Simulation summary

GaN, Be-for-Ga substitution; DFT-HSE06 (remark: shallow levels aren't counted); maximum stable charge 0 e; min. stable charge state -1 e